Simulation summary

compound; symmetry; theory; density of electronic states at εF [per eV per atom]
PdGaO2; R-3m, No. 166; r2SCAN meta-GGA; 0.11
TaNb2Mo; I4/mmm; r2SCAN meta-GGA; 1.07